Relaxed structures from a DFT study of interstitial C near the interface of Al2O3 on 4H-SiC(0001)

They can include metastable forms and reference structures, such as a clean host or a free molecule. Learned potentials proposed many of the starting structures, and made any amorphous part.

A periodic cell (Al100C151H8O162Si150, charge +2), relaxed in HSE06:
571
Lattice="10.6706 11.0892 0 -11.5242 11.0892 0 0.2194 0.2714 24.2736" pbc="T T T"
C -3.363 11.878 0.127
C 7.742 11.877 0.118
C -0.786 3.093 0.236
C -3.798 3.737 0.214
C -4.626 6.648 0.227
C 0.424 8.208 0.214
C -5.525 9.621 0.183
C 5.577 9.623 0.18
C -8.537 10.485 0.243
C -1.213 14.161 0.233
C -4.229 14.824 0.221
C -7.257 15.52 0.181
C 3.837 15.524 0.188
C -5.05 17.737 0.224
C -0.011 19.285 0.188
C -2.845 19.996 0.23
C -7.682 7.513 0.266
C 3.421 7.517 0.282
C -2.434 8.91 0.258
C 2.576 10.477 0.279
C -0.383 11.177 0.295
C -6.365 12.6 0.314
C 4.73 12.605 0.321
C 2.205 2.331 0.358
C 1.283 5.245 0.396
C -1.651 5.979 0.432
C 1.769 13.421 0.386
C 0.847 16.311 0.362
C -2.08 17.056 0.423
C 0.014 0.14 0.478
Si -2.512 2.526 0.808
Si -6.369 6.185 0.774
Si 4.723 6.188 0.775
Si -4.214 8.394 0.798
Si 6.87 8.388 0.794
Si -5.051 11.348 0.81
Si 6.025 11.349 0.814
Si -2.932 13.6 0.801
Si -3.381 5.446 0.91
Si 1.694 7.025 0.885
Si -7.178 9.2 0.898
Si 3.906 9.209 0.912
Si -10.144 9.787 0.946
Si 0.86 9.898 0.893
Si 8.862 10.646 0.931
Si -2.11 10.676 0.863
Si 0.016 12.922 0.902
Si -5.932 14.351 0.855
Si 5.163 14.356 0.853
Si -3.809 16.525 0.909
Si 1.273 18.079 0.865
Si 0.473 1.978 0.963
Si 2.632 4.065 1.01
Si -1.196 7.704 0.997
Si -8.043 12.16 0.977
Si 3.046 12.157 0.996
Si 2.194 15.136 1.017
Si -1.629 18.77 0.987
Si -0.401 4.768 1.081
Si -0.833 15.816 1.057
C -2.511 2.52 2.73
C -6.374 6.224 2.707
C 4.725 6.221 2.708
C -4.202 8.435 2.714
C 6.897 8.435 2.712
C -5.067 11.382 2.725
C 6.029 11.384 2.729
C -2.936 13.606 2.728
C 0.481 1.815 2.806
C -3.376 5.468 2.792
C 1.742 6.971 2.785
C -1.227 7.706 2.848
C -7.223 9.205 2.771
C 3.881 9.205 2.782
C -10.198 9.92 2.788
C 0.905 9.924 2.782
C -2.085 10.666 2.758
C 8.997 10.662 2.781
C -8.064 12.143 2.82
C 3.034 12.147 2.836
C 0.053 12.891 2.789
C -5.934 14.354 2.754
C 5.164 14.357 2.754
C -3.804 16.555 2.79
C 1.312 18.053 2.769
C -1.656 18.79 2.836
C 2.607 4.021 2.853
C -0.392 4.745 2.902
C 2.179 15.113 2.857
C -0.817 15.827 2.885
Si -1.251 1.311 3.416
Si -2.115 4.238 3.445
Si -5.091 4.996 3.394
Si 3.038 5.761 3.423
Si -2.947 7.203 3.413
Si -5.919 7.945 3.36
Si 5.171 7.944 3.363
Si -8.908 8.674 3.426
Si 2.177 8.693 3.421
Si -0.807 9.441 3.425
Si -3.789 10.159 3.38
Si 7.282 10.153 3.402
Si -6.76 10.908 3.415
Si 4.328 10.91 3.423
Si 1.317 11.645 3.428
Si -9.767 11.653 3.432
Si -1.666 12.388 3.401
Si -4.641 13.113 3.37
Si 6.449 13.117 3.375
Si -7.619 13.877 3.441
Si 3.475 13.877 3.444
Si -2.538 15.318 3.437
Si -5.517 16.081 3.393
Si 2.612 16.844 3.422
Si -3.379 18.284 3.412
Si -1.246 20.513 3.434
Si 0.905 3.532 3.49
Si 0.052 6.487 3.475
Si 0.472 14.596 3.47
Si -0.377 17.559 3.464
C -1.235 1.3 5.301
C -2.099 4.244 5.325
C -5.085 4.997 5.289
C 3.039 5.741 5.311
C 0.052 6.473 5.343
C -2.946 7.21 5.301
C -5.928 7.949 5.267
C 5.171 7.947 5.269
C -8.916 8.686 5.307
C 2.184 8.687 5.309
C -0.804 9.438 5.308
C -3.793 10.161 5.277
C 7.3 10.16 5.288
C -6.778 10.906 5.297
C 4.321 10.907 5.304
C -9.772 11.643 5.307
C 1.327 11.644 5.311
C -1.661 12.389 5.296
C -4.648 13.118 5.273
C 6.448 13.118 5.278
C -7.629 13.865 5.318
C 3.469 13.867 5.322
C 0.479 14.598 5.339
C -2.524 15.333 5.318
C -5.51 16.085 5.287
C 2.61 16.833 5.31
C -0.376 17.562 5.334
C -3.372 18.299 5.298
C -1.233 20.527 5.307
C 0.906 3.511 5.35
Si 0.474 1.784 5.947
Si 2.619 4.014 5.947
Si -3.377 5.488 5.93
Si -6.352 6.232 5.927
Si 4.746 6.23 5.927
Si -1.238 7.712 5.934
Si -4.225 8.443 5.92
Si 6.87 8.437 5.925
Si -7.201 9.18 5.926
Si 3.893 9.179 5.927
Si 0.904 9.918 5.937
Si -2.09 10.664 5.921
Si 9.003 10.663 5.929
Si -5.068 11.393 5.913
Si 6.023 11.395 5.924
Si -8.057 12.137 5.929
Si 3.036 12.138 5.932
Si 0.047 12.871 5.941
Si -2.95 13.61 5.928
Si 8.143 13.613 5.937
Si -5.915 14.358 5.92
Si 5.179 14.361 5.926
Si 2.187 15.102 5.943
Si -0.811 15.83 5.948
Si -3.802 16.573 5.926
Si -1.665 18.795 5.934
Si 0.477 21.006 5.938
Si -0.386 4.747 5.956
Si 1.76 6.966 5.952
Si 1.331 18.051 5.952
C 0.48 1.78 7.822
C 2.617 4.008 7.826
C -0.382 4.74 7.831
C -3.364 5.493 7.808
C 4.748 6.23 7.812
C 1.759 6.954 7.831
C -1.234 7.712 7.807
C -4.228 8.443 7.805
C 6.87 8.441 7.807
C -7.208 9.182 7.816
C 3.89 9.179 7.818
C 0.91 9.909 7.816
C -2.09 10.664 7.801
C 9.005 10.664 7.807
C -5.078 11.391 7.794
C 6.019 11.39 7.803
C -8.061 12.138 7.806
C 3.038 12.138 7.81
C 0.055 12.869 7.819
C -2.951 13.613 7.812
C 8.144 13.612 7.819
C -5.911 14.364 7.803
C 5.186 14.364 7.809
C 2.19 15.098 7.824
C -0.807 15.832 7.825
C -3.789 16.582 7.804
C 4.321 17.32 7.813
C 1.332 18.046 7.83
C -1.66 18.802 7.806
C 0.481 20.999 7.815
Si -0.816 3.007 8.441
Si -1.66 5.993 8.449
Si -2.521 8.938 8.438
Si 8.575 8.936 8.442
Si -0.373 11.137 8.434
Si -3.382 11.883 8.434
Si 7.712 11.884 8.446
Si -6.346 12.635 8.419
Si 4.749 12.635 8.427
Si -9.332 13.371 8.448
Si 1.766 13.371 8.448
Si -1.239 14.096 8.433
Si -7.194 15.591 8.439
Si 3.902 15.592 8.441
Si -2.085 17.081 8.445
Si -0.802 22.226 8.439
Si 1.329 5.229 8.464
Si -4.639 6.718 8.456
Si 3.465 7.455 8.456
Si 0.473 8.183 8.453
Si -5.5 9.671 8.459
Si 5.595 9.667 8.462
Si -8.487 10.419 8.452
Si 2.611 10.419 8.454
Si -4.209 14.872 8.453
Si 6.886 14.874 8.461
Si 0.903 16.319 8.463
Si -5.066 17.803 8.455
Si 3.039 18.547 8.456
Si 0.047 19.274 8.455
C -0.827 2.99 10.316
C -1.64 6.007 10.318
C -4.633 6.714 10.337
C 3.455 7.448 10.35
C 0.483 8.168 10.344
C -2.525 8.943 10.312
C 8.572 8.943 10.317
C -0.366 11.122 10.313
C -3.401 11.877 10.325
C 7.691 11.877 10.34
C -6.347 12.649 10.287
C 4.752 12.648 10.296
C -1.248 14.082 10.307
C -7.192 15.583 10.33
C 3.905 15.586 10.332
C -2.067 17.098 10.314
C -5.059 17.798 10.336
C 0.057 19.263 10.348
C -0.797 22.212 10.319
C 1.327 5.208 10.367
C -5.51 9.669 10.365
C 5.585 9.658 10.364
C -8.488 10.434 10.353
C 2.611 10.431 10.356
C -9.327 13.375 10.354
C 1.774 13.376 10.355
C -4.195 14.893 10.365
C 6.899 14.896 10.373
C 0.902 16.303 10.367
C 3.03 18.544 10.35
Si 0.474 1.769 10.9
Si 2.63 4.008 10.94
Si -0.412 4.728 10.943
Si 4.764 6.226 10.94
Si 0.909 9.886 10.95
Si -2.095 10.659 10.899
Si 8.998 10.66 10.907
Si 0.05 12.856 10.894
Si -2.96 13.596 10.883
Si 8.129 13.599 10.902
Si -5.895 14.362 10.908
Si 5.2 14.363 10.917
Si 2.203 15.1 10.942
Si -0.837 15.82 10.939
Si 4.338 17.318 10.941
Si -3.313 5.555 11.036
Si 1.752 6.924 10.963
Si -1.241 7.729 10.957
Si -4.222 8.431 10.995
Si 6.874 8.426 10.996
Si -7.218 9.179 10.952
Si 3.876 9.17 10.953
Si -5.113 11.401 10.968
Si 5.975 11.387 10.978
Si -8.034 12.164 10.952
Si 3.065 12.162 10.957
Si -3.738 16.639 11.029
Si 1.328 18.019 10.964
Si -1.666 18.819 10.959
Si 0.482 20.982 10.956
H 0.499 1.721 12.377
H 4.734 6.196 12.431
H 0.073 12.81 12.369
H 4.306 17.291 12.432
O -0.528 4.648 12.525
O -2.012 10.732 12.531
O 9.083 10.734 12.542
O -3.066 13.519 12.544
O -0.958 15.747 12.52
O 2.797 4.018 12.62
O 1.837 6.871 12.625
O -1.349 7.904 12.61
O -4.185 8.303 12.591
O 6.913 8.291 12.593
O -7.336 9.281 12.602
O 3.75 9.258 12.606
O 0.894 9.682 12.593
O 5.747 11.431 12.607
O -5.325 11.492 12.604
O -7.889 12.261 12.627
O 3.212 12.254 12.634
O 8.019 13.537 12.567
O -5.893 14.281 12.581
O 5.197 14.289 12.588
O 2.365 15.114 12.622
O 1.413 17.978 12.626
O -1.772 18.991 12.612
O 0.47 20.795 12.605
O -3.107 5.73 12.661
O -3.534 16.809 12.656
Al -2.986 7.438 13.547
Al 4.244 10.831 13.465
Al -6.832 10.86 13.478
Al -7.465 14.007 13.527
Al 3.612 14.006 13.544
Al -3.418 18.501 13.544
Al -1.727 4.077 13.669
Al 2.019 8.485 13.658
Al -0.926 9.432 13.679
Al -1.944 12.12 13.739
Al -4.603 13.394 13.701
Al -2.156 15.156 13.656
Al 1.622 19.59 13.656
Al -1.381 20.519 13.689
Al 9.131 12.124 13.758
Al 6.483 13.46 13.754
Al 2.565 5.412 13.917
Al 2.137 16.509 13.921
O -1.182 13.689 14.13
O -0.767 2.598 14.162
O -0.61 11.109 14.404
O 10.43 11.091 14.456
O -3.348 3.776 14.59
O -2.393 8.914 14.614
O -8.352 10.125 14.603
O 2.725 10.138 14.598
O -3.546 12.1 14.589
O 7.526 12.116 14.602
O -6.405 12.995 14.614
O 4.727 13.059 14.631
O -3.787 14.824 14.551
O -2.826 19.959 14.618
O 3.947 4.38 14.718
O 2.888 7.075 14.71
O 3.513 15.485 14.722
O 2.469 18.176 14.71
O 0.486 8.767 14.769
O 0.083 19.922 14.79
O 1.284 4.524 14.95
Al -10.041 10.948 14.86
Al 1.095 11.032 14.867
O 1.609 12.743 14.894
O 0.848 15.622 14.943
O -9.556 12.672 14.956
Al 0.292 13.87 15.05
Al 0.709 2.774 15.075
O -1.314 5.205 15.056
O -5.9 10.42 15.091
O 5.14 10.489 15.146
O -1.763 16.283 15.056
O -3.453 6.827 15.237
O -3.9 17.879 15.235
Al -3.123 5.148 15.715
Al -3.594 16.183 15.681
Al -4.401 11.169 15.761
Al 6.689 11.176 15.778
Al 0.166 5.489 15.951
Al -7.219 9.575 16.02
Al -0.28 16.558 15.954
Al 3.815 9.628 16.065
Al -2.941 8.387 16.213
Al -6.778 12.475 16.246
Al 4.316 12.451 16.222
Al -3.368 19.422 16.214
Al -7.078 15.486 16.403
Al 4.018 15.471 16.406
Al 2.854 7.173 16.461
Al 2.429 18.234 16.465
O 0.994 6.891 16.614
Al 0.378 8.618 16.592
O 0.585 10.661 16.617
O -0.563 13.452 16.628
O 0.566 17.961 16.583
Al -0.026 19.687 16.625
O -0.14 2.412 16.69
O -10.514 10.623 16.669
O -5.293 15.462 16.732
O -6.544 7.972 16.796
O 4.535 8.02 16.815
O 2.314 8.883 16.848
O 5.796 15.459 16.763
O -8.75 8.87 16.865
O -3.732 10.015 16.902
O 7.399 10.001 16.886
O -5.113 12.472 16.867
O 5.967 12.454 16.892
O -7.53 11.07 17.007
O 3.468 11.127 17.039
O 3.632 13.85 17.126
O -7.447 13.872 17.147
O -1.812 19.491 17.139
O 3.27 5.553 17.249
O -1.388 8.446 17.156
O -2.212 5.102 17.32
O -2.705 16.036 17.294
O 2.823 16.608 17.255
Al 0.376 0.98 17.52
O 0.354 4.733 17.612
Al -0.192 12.01 17.559
O -0.104 15.783 17.618
O -3.801 7.464 17.715
Al -4.661 14.034 17.665
Al 6.405 14.022 17.675
Al -1.491 14.61 17.727
O -4.256 18.479 17.72
Al -1.077 3.64 17.759
Al -9.066 10.476 17.782
Al 1.916 10.43 17.86
O 8.101 13.724 18.019
O -2.996 13.658 18.093
Al -5.467 7.769 18.189
Al 5.607 7.76 18.202
O -9.557 12.226 18.268
Al 1.873 5.234 18.381
Al -2.434 6.521 18.355
O 1.41 12.173 18.387
Al 1.443 16.231 18.386
Al -3.012 17.381 18.355
O 0.585 9.085 18.628
O -1.425 11.195 18.555
Al 2.847 13.18 18.55
Al -8.209 13.279 18.622
O 0.134 19.966 18.616
Al -4.004 10.298 18.68
Al 7.132 10.268 18.66
O -5.581 9.469 18.886
O 5.555 9.46 18.905
O 10.032 11.462 18.881
Al -1.201 9.109 18.974
Al -1.607 19.786 18.966
O 2.362 3.624 19.186
O -0.897 13.683 19.227
O 1.943 14.625 19.183
O -5.409 14.505 19.329
O -0.587 2.874 19.358
O -1.272 7.275 19.438
O -8.493 10.03 19.37
O 2.71 9.999 19.351
Al -2.374 12.52 19.402
Al 8.685 12.699 19.412
O 5.752 14.551 19.37
O -1.741 18.058 19.363
O -5.724 6.444 19.499
O 5.316 6.439 19.521
O 8.246 9.245 19.523
O 7.061 11.85 19.477
O -6.944 12.248 19.509
O 4.184 12.288 19.499
O -2.917 9.319 19.619
O -4.176 11.886 19.563
O 1.694 6.47 19.683
Al -6.839 10.421 19.683
Al 4.319 10.47 19.679
O 1.29 17.484 19.681
O -2.94 5.532 19.761
Al 1.778 8.439 19.842
O -3.498 16.489 19.793
Al 1.391 19.434 19.785
Al -4.593 5.126 19.93
Al -5.159 16.143 19.971
Al 0.976 2.978 20.112
Al 0.583 13.901 20.095
Al -5.566 13.076 20.414
O -7.641 8.16 20.515
Al 5.382 13.228 20.516
O 3.369 8.141 20.633
Al 10.621 11.257 20.609
O -1.316 20.566 20.823
Al -1.667 6.31 20.922
O -9.991 12.533 20.881
Al -2.154 17.246 20.925
Al -6.659 6.883 21.026
O -0.896 9.699 20.978
O 1.079 12.446 21.05
Al 4.413 6.902 21.067
O 0.706 4.25 21.248
O -1.923 12.232 21.207
O 9.185 12.2 21.187
O 0.252 15.228 21.199
Al 1.517 5.865 21.442
Al 8.498 9.132 21.352
Al -2.591 9.19 21.412
O 4.513 10.33 21.445
Al 1.062 16.863 21.412
O 1.363 9.102 21.534
O -6.62 10.326 21.457
Al -0.382 11.349 21.509
O 0.966 19.973 21.498
O 3.414 5.491 21.623
O -7.116 13.675 21.589
O 3.949 13.678 21.628
O 2.985 16.581 21.611
O -2.818 7.405 21.725
O -0.564 17.833 21.715
O -3.247 18.442 21.692
O -4.642 5.141 21.772
O -0.081 6.854 21.754
O 5.734 7.865 21.848
O -4.342 13.401 21.791
O 6.762 13.409 21.776
O -5.133 16.203 21.81
O -5.375 7.864 21.852
O 7.266 10.313 21.93
O -1.856 4.702 22.03
Al -8.083 9.3 22.012
O -3.852 10.349 21.976
Al -8.529 12.565 22.024
O -2.303 15.716 22.019
Al 3.021 9.345 22.052
Al 2.509 12.537 22.158
Al 7.816 11.992 22.335
O -10.983 11.018 22.395
Al -3.278 12.015 22.388
Al -3.442 3.956 22.519
Al -0.021 8.544 22.534
Al -5.365 9.581 22.493
Al 5.739 9.576 22.489
Al -3.904 15.009 22.53
Al -0.462 19.507 22.452
Al -4.215 6.781 22.571
Al -7.589 15.164 22.619
Al 3.474 15.181 22.643
Al -4.655 17.848 22.569
Al -0.687 15.274 22.74
Al -0.259 4.293 22.76
O -8.436 10.974 23.014
O -7.557 8.072 23.131
O 3.549 8.078 23.147
O -1.747 9.162 23.137
O 2.758 10.973 23.055
O -2.156 20.263 23.101
O 2.576 2.785 23.176
O -0.029 11.467 23.157
O 2.157 13.916 23.206
O 0.796 16.343 23.225
O 1.233 5.301 23.261
C -11.181 11.295 23.497
H -6.169 12.869 23.494
H 4.918 12.869 23.502
H -1.379 6.307 23.618
H -1.812 17.359 23.608
